Au₇CuAl₂ (100) (space group I4/mmm), 8.3 Å film by DFT-r2SCAN -> average nearest-neighbor distance ⟨dNN⟩ 2.588 Å, geometric slab thickness excluding atomic radii 6.566 Å, shortest interatomic distance 2.519 Å
MgGa₂GeO₆ (010) (space group C2/c), 10.4 Å film by SevenNet-l3i5+D3(BJ) (machine-learned potential) -> E_surf 1.26 J m-2
zirconium tritelluride (space group P2₁/m) by DFT-r2SCAN -> density of electronic states g(E) within roughly 0.4 eV on either side of the Fermi level 0.270 states/eV per atom
La₆Sb₅Se (space group C2/m), La-site K (K_La) (site 1 of 2), 1 in 18 by DFT-r2SCAN -> energy of substitution 2.19 eV
VFeGa, (110) film, about 10 Å thick, with In for the outermost Ga by optB88-vdW -> magnetic moment per atom 0.04 Bohr magnetons per atom
K₂Na₂HgAs₂ (11-20) (space group R-3m), 5.3 Å film by DFT-PBEsol -> valence band maximum below the vacuum level 2.98 eV
W₂Mo₁₃ (space group P-1) by MACE-MPA-0 (machine-learned potential) -> lowest q = 0 optical phonon frequency ν_opt (minus sign if imaginary) 125.8 1/cm
MgMoF₆ (space group C2/m), sheet, 1 layer by r2SCAN+D3(BJ)-ATM -> magnetic moment per atom 0.25 Bohr magnetons per atom